Calculated properties

r2SCAN with a full core hole gives an O atom (neighbours Ga at 1.82 Å (which has 4 O), Zn at 1.89 Å (4 O), Zn at 1.96 Å (4 O)) in non-crystalline Ga-Zn oxide of metal composition Ga:Zn = 1:1 (defect-free, melt-quenched sample 4, broadened by 1 eV, energy scale aligned to the experimental peak of ZnO) (remark: not checked against measurements; a learned potential made the glass) a σ_peak (O K-edge absorption, 1st of 4 peaks) of 0.98 Mb, an absolute height of the 2nd of 4 peaks in the oxygen K-edge absorption spectrum of 0.99 Mb, an O K-edge NEXAFS cross section at the 3rd of 4 maxima of 0.40 Mb and an O K-edge XAS intensity at the top of peak 4 of 4 (as a cross section) of 0.46 Mb.
r2SCAN on r2SCAN+rVV10 geometries gives a surface Al atom (bonded to F and 3 N; 1.7 Å below the adsorbate-free surface's top heavy atom) beside reacted SiH2Cl2 (split into ClH2Si (on Al and F) and Cl (on Al)) on partially F-terminated AlN(0001) (three F to every four top Al atoms) (surface coverage 1.00 nm⁻²) (remark: the slab has an unscreened polarization field; other products may be lower) a net Bader charge of the aluminum atom in the ground state of 2.43 e and a Bader atomic charge q(Al) in the core-hole final state, hole charge counted of 2.77 e.
RPBE//r2SCAN+rVV10 gives the reaction O-AlEt2* + H2 → O-AlHEt* + C2H6 (co-reactant's ligand exchange; following O-H* + AlEt3 → O-AlEt2* + C2H6; the grafted Al is bonded to one O and one OH of the surface) on hydroxylated α-cristobalite SiO2(101) (single silanols, 4.9 OH/nm²) (lateral cell size 1.63 nm²) (remark: r2SCAN+rVV10 missed its lab check on barriers; includes a rearrangement after desorption) an overall E_a (max. rise from any state to a later state, incl. desorption) of 1.43 eV.
PBEsol on HSE06 geometries predicts that a F–Ba defect pair (F_O–Ba_Hf) in monoclinic HfO2 in P21/c (net charge 0, electron spin 1/2, host O site with 3 bonds to Hf averaging 2.08 Å, symmetry close to C1) (remark: this charge is never the stable one) has a summed spin population Σρ(Ba) of 0.03 electrons, a summed spin population Σρ(F) of 0.00 electrons, a summed spin population Σρ(Hf) of -0.01 electrons and a summed spin population Σρ(O) of 0.99 electrons.